Calculated properties

At the SevenNet-0 (machine-learned potential) level, RhNaS2 in P-3m1, No. 164 shows a volume of 18.4 Å³/atom.
At the r2SCAN+D3(BJ) level, Ca4ClF7 in Pm, No. 6 (remark: doubtful: it includes the strain energy of another functional's geometry) shows an energy of formation of -3.99 eV/atom.